Q: What does r²SCAN give for monoclinic Na3CeNp2N6 (#12)?
A: The formation energy is -1.12 eV per atom.

Q: What does r2SCAN+rVV10 give for monoclinic La4Sb2PS (#10)?
A: The mean Bader charge (La) is 1.62 e, the mean Bader charge (Sb) is -1.60 e, the mean Bader charge (P) is -1.80 e and the mean Bader charge (S) is -1.47 e.